Within PBEsol, monoclinic In$_4$PAsBiSb (space group Pm) is found to have a formation energy of -0.05 eV/atom.
tetragonal Al$_4$Cr$_2$Zr (space group I4/mmm) was studied in r²SCAN, where its formation energy equals -0.22 eV/atom.
trigonal SnCdPbS$_3$ (space group P3m1) was studied in PET-OMat-S (machine-learned potential), where its formation energy equals -0.48 eV/atom.
orthorhombic ordered Ru$_2$Si$_{0.5}$Ge$_{0.5}$ (space group Pmn2$_1$) was studied in BEEF-vdW, where its formation energy equals -0.24 eV/atom.
tetragonal TaTi$_2$Ge$_2$ (space group P4/mbm) was studied in PET-OMAD-S (machine-learned potential), where its formation energy equals -0.68 eV/atom.
Within rev-vdW-DF2, monoclinic ZrHfH$_4$S$_4$ (space group C2/m) is found to have a formation energy of -1.02 eV/atom.
orthorhombic Ni$_2$Hf$_3$Ge$_3$ (space group Cmcm) was studied in r²SCAN, where its formation energy equals -0.74 eV/atom.
orthorhombic Cu$_5$CoTi$_6$ (space group Cmm2) was studied in MACE-MPA-0 (machine-learned potential), where its formation energy equals -0.15 eV/atom.
Within MS-B86bl, monoclinic Hf$_6$C$_3$N$_2$O (space group C2/m) (remark: doubtful: it includes the strain energy of another functional's geometry) is found to have a formation energy of -1.51 eV/atom.
Within MACE-MPA-0+D3(BJ) (machine-learned potential), monoclinic Cd$_2$Mg$_2$TeS$_3$ (space group Cm) is found to have a formation energy of -0.92 eV/atom.
tetragonal Ga$_2$Ni$_2$Ba (space group I4/mmm) was studied in HSE06 (remark: doubtful: it includes the strain energy of another functional's geometry), where its formation energy equals -0.24 eV/atom.
Within r²SCAN, hexagonal InSc$_2$Se (space group P6$_3$/mmc) is found to have a formation energy of -1.15 eV/atom.